First-principles data

## AgVP2 in R-3m
vdW-DF-C09 results
softest optical mode frequency at q = 0 (negative if unstable): -44.93 cm-1

## InFeO3 in Pm-3m, no. 221
DFT (PBE) results
softest optical mode frequency at q = 0 (negative if unstable): -105.5 cm-1